DFT results

crystal & symmetry & system & functional & remark & result \\
\hline
SiH$_{2}$I$_{2}$ on α-cristobalite SiO$_{2}$(101) with 2.4 trimethylsiloxy and 2.4 OH groups per nm² & - & undissociated, 0.61 molecules/nm² & rev-vdW-DF2//r²SCAN+rVV10 & not checked against measurements; one of several forms of this termination & adsorption energy (negative if bound) -0.41 eV \\
Ru & P6$_{3}$/mmc, #194 & As_Ru at the unstable stacking fault along the 1/3[$\bar{1}$2$\bar{1}$0] slip path on (10$\bar{1}$0) & DFT-r2SCAN & - & net atomic charge of As from Bader analysis, site nearest the fault plane -0.14 e; nearest-neighbour distance of As at the site closest to the fault plane 2.513 Å; QTAIM charge of As at a site remote from the fault -0.16 e; As nearest-neighbour distance far from the fault plane 2.66 Å; relaxation volume far from the fault 1.3 Å^3 \\
a-Al$_{2}$O$_{3}$ with a surface OH coverage of 7.2 per nm² & - & reaction O-H* + PH2(tBu) → O-PH2* + isobutane (PH2(tBu) = (tert-butyl)phosphine), 1.11 nm² periodic slab model & HSE06-D3(BJ)//r²SCAN+rVV10 & r2SCAN+rVV10 missed its lab check on barriers; one patch of a glass that a learned potential made; other bonds change too; the slab has a lower form & E$_{a}$ from the adsorbed state 2.97 eV; transition-state energy referenced to the reactants at infinite separation 1.90 eV \\
amorphous In-Ga-Zn oxide (In:Ga:Zn = 1:1:2) & - & Ga atom (bonded to 4 O; 3.94 Å from the defect) at an O vacancy holding one H (charge +1; as H on metal; the missing O was bonded to 1 In and 2 Zn; nearest metals Zn at 1.8 Å, Zn at 1.9 Å, In at 2.8 Å, Zn at 2.8 Å and Zn at 3.3 Å) & HSE06 on r²SCAN geometries & such values missed their lab check; a learned potential made the glass & ⁷¹Ga NMR quadrupolar coupling parameter C_Q 8.1 MHz \\
Ce-substituted Pca2₁ Hf$_{0.5}$Zr$_{0.5}$O$_{2}$, 18.8% of cation sites & - & mechanically free, single Hf$_{13}$Zr$_{13}$Ce$_{6}$O$_{64}$ SQS, monodomain, long axis as 1, polarization as 3, sign of P taken from the fluorite reference & DFT-PBEsol & not checked against measurements & 33 component of the piezoelectric stress tensor e -1.27 C/m²; 31 component of the piezoelectric stress tensor e -0.91 C/m²; 32 component of the piezoelectric stress tensor e -1.29 C/m²; 15 component of the piezoelectric stress tensor e -0.08 C/m²; 24 component of the piezoelectric stress tensor e 0.74 C/m² \\
a-In–Ga–Zn–O with cation ratio In:Ga:Zn = 2:2:1 & - & O atom (neighbours Ga at 1.85 Å (which has 4 O), Ga at 1.91 Å (5 O), In at 2.27 Å (6 O)), quenched structure 5, no defects & DFT-r2SCAN & not checked against measurements; a learned potential made the glass & O 1s XPS binding energy shift (initial-state approximation) referenced to the mean of all O sites in the defect-free film 0.28 eV \\
TS of the protolysis TaI$_{5}$(g) + N$_{2}$H$_{4}$(g) → Ta(NH$_{2}$NH)I$_{4}$(g) + HI(g) & - & singlet pathway, elementary step 2 of 2 & ωB97X-D3(BJ) & - & Ta-I internuclear distance for the bond broken in going from reactants to products 4.75 Å; Mayer bond order of the reaction's scissile Ta–I bond 0.03; H-N internuclear distance for the bond broken in going from reactants to products 1.55 Å; Mayer bond order of the reaction's scissile H–N bond 0.17; Ta–N distance (bond formed in the reaction) 2.06 Å; Ta-N Mayer bond order (bond formed by the reaction) 1.41 \\
amorphous In-Ga-Zn oxide (In:Ga:Zn = 1:3:2) & - & Ga atom (bonded to 4 O; 3.87 Å from the defect) at interstitial H (charge -1; as H on metal; nearest metals Ga at 1.6 Å, Ga at 2.4 Å, Zn at 2.4 Å, Ga at 2.8 Å and Zn at 2.9 Å) & HSE06 on r²SCAN geometries & such values missed their lab check; a learned potential made the glass; usually not the lowest form at this charge; includes a lasting rearrangement of the glass & ⁷¹Ga NMR quadrupolar coupling parameter C_Q 16.3 MHz \\
HfO$_{2}$(001) (monoclinic, hydroxylated, 7.6 bridging OH/nm²) & - & band of the O-H stretch of weakly hydrogen-bonded OH bonded to two Hf (2 modes per cell) at the reacting site after the step O-H* + HfCl4 → O-HfCl3* + HCl, slab model with a cell area of 1.1 nm² & DFT-PBEsol & not checked against measurements; the product may have lower forms; rough, from few k-points & absolute IR intensity A per cell (E ∥ surface, both directions summed) 1100 km/mol \\
GaInO$_{4}$Zn & P2/m, #10 & Va$_\text{In}$–H$_\text{i}$ pair, row-ordered Ga/Zn, charge state -1, S = 1/2, at the In site coordinated by 6 O (average distance 2.19 Å), approximately Cs symmetry & r²SCAN on HSE06 geometries & - & combined contribution of all gallium atoms to the net spin magnetisation 0.00 electrons; combined contribution of all hydrogen atoms to the net spin magnetisation 0.00 electrons; combined contribution of all indium atoms to the net spin magnetisation -0.01 electrons; combined contribution of all oxygen atoms to the net spin magnetisation 0.99 electrons; combined contribution of all zinc atoms to the net spin magnetisation 0.03 electrons \\
perovskite cell of 4 SrTiO$_{3}$ units with co-substitution of 1 Ti by Nb and 1 O by N & - & lowest-energy configuration found, zero stress, space group P4 & r²SCAN+rVV10 & not checked against measurements & greatest distance of any O atom from its ideal site 0.32 Å; greatest distance of any N atom from its ideal site 0.03 Å \\
reaction Si(CH3)(N(C(CH3)(NCH(CH3)2))(CH(CH3)2))* → SiN(C(CH3)(NCH(CH3)2))(CH(CH3)2)* + CH3* on Cu(111) & - & - & r²SCAN+rVV10//rev-vdW-DF2 & not checked against measurements & reaction energy E$_{rxn}$, non-interacting separate adsorbates 0.51 eV \\
decomposition of chemisorbed or physisorbed SiHF$_{2}$ to surface-bound SiHF and F on Co/Si-terminated CoSi(100) & - & - & r²SCAN+rVV10//rev-vdW-DF2 & the same calculation in rev-vdW-DF2 missed its lab check; the slab's lower magnetic state isn't used & barrier height from the adsorbed reactant to the transition state 0.72 eV \\
AlN & P63mc & ordered alloy with Sc on 1 of 6 Al sites, wurtzite structure, neutral Al5ScN6 cell of symmetry P31m, in tension along [0001], other stresses relaxed & RPBE & not checked against measurements; earlier instabilities weren't tested & ideal tensile strength (first maximum of the true stress) 30.5 GPa; nominal tensile strain at the stress maximum 15 %; relative change in ideal tensile strength (ITS) compared with the undoped material -14.1 % \\
Pca2₁ ZrO$_{2}$ with 6.25% Sc on cation sites, compensated by vacancies on 1.56% of O sites & - & (001) film, -2% epitaxial strain, one Zr$_{30}$Sc$_{2}$O$_{63}$ SQS supercell & DFT (LDA) & not checked against measurements & average low-frequency dielectric constant at constant strain 23.6; film k value (static, out-of-plane, fixed strain) 27.0; mean high-frequency relative permittivity 5.45; κ along the long axis a (static, fixed strain) 19.8; static dielectric constant along b at fixed strain 24.1; κ along the polar axis c (static, fixed strain) 27.0 \\
one Na atom on free-standing pristine monolayer 1T-HfS2 & - & - & HSE06+rVV10 on r²SCAN+rVV10 geometries & the same calculation in r2SCAN+rVV10 missed its lab check & E$_{sheet}$ + E$_{free}$ atom − E$_{sheet}$+atom at the most stable site 2.26 eV \\
bixbyite In$_{2}$O$_{3}$ & Ia$\bar{3}$, #206 & C$_\text{O}$–W$_\text{In}$ pair, charge +3, C1 symmetry, local vibrational mode: the 2nd highest of 2 found about its light atoms & DFT-r2SCAN & its lab check passed, but had no case like this & harmonic vibrational frequency shift on substituting ¹³C for the defect's ¹²C -12.8 1/cm; change in harmonic vibrational frequency on ¹⁸O labelling of one ¹⁶O lying 1.52 Å from the C of the defect -18.0 1/cm \\
CH$_{3}$NCH* + O* → CH$_{3}$NC* + OH* step on the (321) surface of Mo & - & - & r²SCAN+rVV10//rev-vdW-DF2 & not checked against measurements & reaction energy E$_{rxn}$, non-interacting separate adsorbates 0.39 eV \\
gas-phase dissociation SiMe4 → SiMe3 + CH3 & - & - & CCSD(T)//ωB97X-D3(BJ) & not checked against measurements & bond dissociation energy at 0 K 3.93 eV \\
4H-CSi & - & point defect C$_\text{i}$, 4H polytype, charge 0, Cs symmetry, local vibrational mode: the 3rd highest of 4, mostly of atoms other than the defect's C & DFT-r2SCAN & the ground state's spin is unsure & change in harmonic wavenumber when one carbon-12 atom 1.36 Å from the defect's carbon is replaced by carbon-13 -30.6 1/cm \\
zinc-blende Si$_{0.5}$Ge$_{0.5}$ & F$\bar{4}$3m, #216 & H$_\text{i}$–O$_\text{i}$ pair, an ordered alloy, charge -1, Cs symmetry, local vibrational mode: the 5th highest of 8, mainly a stretch of Ge-O & DFT-r2SCAN & - & harmonic wavenumber ν̃ 564 1/cm; ¹⁸O-labelled mode wavenumber in the harmonic approximation (label replacing the ¹⁶O of the defect) 544 1/cm \\
Si-substituted Pca2₁ HfO$_{2}$, 6.25% of cation sites & - & Hf$_{30}$Si$_{2}$O$_{64}$ SQS (one configuration), (111) film strained biaxially by -1%, collective polarization reversal, anions crossing the cation planes, Pbcm-mediated & DFT (LDA) & the same calculation in r2SCAN+rVV10 missed its lab check; real films switch at far lower fields & E$_{c}$ (intrinsic, max. path slope, forward) 25.1 MV/cm; E$_{c}$ (intrinsic, max. path slope, backward) 21.1 MV/cm \\
aqueous cleavage of the Hf-O bond of Hf(OH)3-OZr(OH)3 (a cluster model of doped or mixed HfO2) by H3PO4 & - & 3 additional explicit water molecules, 1 M etchant, pathway in which the metal first binds the incoming group & ωB97M-V/C-PCM//B3LYP-D4 & this method missed its lab check; rough, as its top isn't a saddle; B3LYP-D4 and ωB97M-V disagree, so the saddle may be misplaced; the metal has fewer neighbors than in many solids, so may react far more easily than its film; the metal may hold too few waters; ωB97M-V's barriers on metals are below measured ones; forms with a further bridge, which can be much lower, were left out & Gibbs free energy barrier at 25 °C (largest rise from the reactants or any preceding minimum, including off-path minima) 132.1 kJ mol⁻¹; per-bond log10 TST rate (rate in s⁻¹) for 1 M etchant at T = 25 °C -10.3 \\
GaN & P6$_{3}$mc, #186 & ordered alloy formed by replacing 1 out of every 6 Ga atoms with Sc, wurtzite phase, neutral Ga$_{5}$ScN$_{6}$ cell with P31m symmetry, under uniaxial tensile stress in the [0001] direction & DFT-r2SCAN & not checked against measurements; earlier instabilities weren't tested & ideal tensile strength (first maximum of the true stress) 29.8 GPa; nominal tensile strain at the stress maximum 13.9 %; relative change in ideal tensile strength (ITS) compared with the undoped material -13.9 % \\
gaseous [Li(OEt)]2 & - & - & PBE0-D3(BJ) & - & permanent dipole moment 0.35 D; HOMO energy level -6.13 eV; computed HOMO/LUMO gap, ΔE$_{H}$-L 5.67 eV; E$_{ZPVE}$ 373.5 kJ mol⁻¹; entropy at 298 K and standard pressure 418 J/(mol K); harmonic IR peak position of the most intense band 1207 1/cm \\
hydroxylated ZrO$_{2}$($\bar{1}$11) in the monoclinic phase, with 4.5 bridging OH/nm² & - & reaction [C4H8O]H* + Hf(NMe2)4 → [C4H8O]Hf(NMe2)3* + HNMe2 (Hf(NMe2)4 = tetrakis(dimethylamido)hafnium) at a full inhibitor layer of butanal (bound by butanal + H* → C4H9O*; 3.0 per nm²), 1.33 nm² periodic slab model & rev-vdW-DF2//r²SCAN+rVV10 & not checked against measurements; the top may be a constrained point on the way into the layer & transition-state energy referenced to the reactants at infinite separation 0.26 eV \\
the reaction 5/2 Mo(s) + HCHO(g) → Mo2C(s) + 1/2 MoO2(s) + H2(g) & - & - & optB88-vdW//rev-vdW-DF2 & not checked against measurements & ΔE$_{elec}$ of reaction -2.64 eV; reaction free energy at 200 °C with each gas at 1 bar -2.50 eV; reaction free energy at 300 °C with each gas at 1 bar -2.44 eV; reaction free energy at 400 °C with each gas at 1 bar -2.39 eV \\
GaEt3 adsorbed on bare Ir(111) & - & coverage 0.98 per nm², reacted: split into GaC2H5 (on Ir) and 2 × C2H5 (on Ir), 2 Ga-C bonds opened & vdW-DF2 & the same calculation in r2SCAN+rVV10 missed its lab check & E$_{ads}$ for reactive adsorption from the gas phase (negative if exothermic) -2.57 eV \\
amorphous ternary oxide containing indium and gallium in a mole ratio of 3 to 1 & - & In atom (neighbours O at 2.15, 2.17, 2.17, 2.19, 2.19 and 2.23 Å; nearest metal In at 3.19 Å; 2.63 Å from the defect) at interstitial H (charge +1; as a hydroxyl; nearest metals In at 2.6 Å, In at 2.6 Å, Ga at 2.8 Å, In at 2.8 Å and In at 3.2 Å) & LAK ΔSCF on r²SCAN geometries & not checked against measurements; a learned potential made the glass; includes a lasting rearrangement of the glass; without the cell's charged background, about 0.2 eV higher per unit of positive charge & ΔE$_{B}$(In 3d) with respect to the pristine-film In average -0.10 eV \\
gaseous CH2CN & - & name: cyanomethyl radical & binary-encounter-Bethe (BEB) theory on Hartree-Fock orbitals with an ωB97M-V threshold & not checked against measurements & peak position of the electron-impact ionization cross section 82 eV \\
the reaction NH2* → NH* + H* on Si/Ti-terminated C54-TiSi2(131) (axes a < b < c) & - & - & optB88-vdW//rev-vdW-DF2 & the same calculation in rev-vdW-DF2 missed its lab check & barrier height from the adsorbed reactant to the transition state 1.13 eV \\
bare anatase TiO2(101) & - & ordered monolayer of the alcohol C8H18O (R-OH → RO* + H*, R = octyl, H* on a surface anion), 2.58 molecules per nm², 1 per cell & rev-vdW-DF2 & this kind of calculation missed its lab check; such tilts were far too large; protons moved, so the layer isn't quite the equation's product & chain tilt with respect to the substrate normal 64 ° \\